First-principles data

Task: estimate the DFT-PBEsol result for Mn$_{2}$Fe$_{3}$Co$_{3}$ in Pmm2 (remark: doubtful).
Answer: magnetization M 0.3 Bohr magnetons per atom

Task: estimate the PW91 result for K$_{2}$AgCoF$_{6}$ in Fm$\bar{3}$m.
Answer: magnetization M 0.3 Bohr magnetons per atom

Task: estimate the DFT-r2SCAN result for NaNiV$_{2}$O$_{7}$ in P2/c.
Answer: magnetization M 0.1 Bohr magnetons per atom

Task: estimate the DFT-r2SCAN result for MnBiS$_{3}$ in C2/m.
Answer: magnetization M 0.0 Bohr magnetons per atom

Task: estimate the DFT-PBE result for MnCoNi$_{6}$ in P4/mmm.
Answer: magnetization M 1.1 Bohr magnetons per atom

Task: estimate the PBE+U result for NaMnWO$_{4}$ in P4$_{1}$22.
Answer: magnetization M 0.6 Bohr magnetons per atom

Task: estimate the HSE03 result for CdMnBi2 in P4/nmm.
Answer: magnetization M 0.0 Bohr magnetons per atom

Q: What does DFT-HSE06 give for manganese monosulfide in I$\bar{4}$m2 (+2% (001) biaxial strain, out-of-plane dimension fixed)?
A: The magnetization M is 0.0 Bohr magnetons per atom.

Q: What does PBE+U give for Na2ZnVF7 in Imma?
A: The magnetization M is 0.2 Bohr magnetons per atom.

Q: What does PBE+U give for SrCo$_{3}$Mn$_{4}$O$_{12}$ in Im$\bar{3}$?
A: The magnetization M is 1.1 Bohr magnetons per atom.

Task: estimate the WC result for Co$_{3}$Fe in Pm$\bar{3}$m.
Answer: magnetization M 1.8 Bohr magnetons per atom

Task: estimate the DFT-r2SCAN result for La2TiGaO6 in P4/mmm.
Answer: magnetization M 0.1 Bohr magnetons per atom

Task: estimate the DFT-PBEsol result for TiVO$_{4}$ in P2$_{1}$/c ((001) biaxial strain, ε = -0.5%).
Answer: magnetization M 0.2 Bohr magnetons per atom

Task: estimate the WC result for Mn$_{2}$Ag$_{4}$GaSi in R$\bar{3}$m.
Answer: magnetization M 1.0 Bohr magnetons per atom

Q: What does DFT-r2SCAN give for Na$_{2}$Fe$_{2}$B$_{2}$O$_{7}$ in P$\bar{3}$1c?
A: The magnetization M is 0.0 Bohr magnetons per atom.

Q: What does DFT-PBEsol give for Fe3Mn5Pt8 in Amm2 (remark: not the ground state)?
A: The magnetization M is 1.9 Bohr magnetons per atom.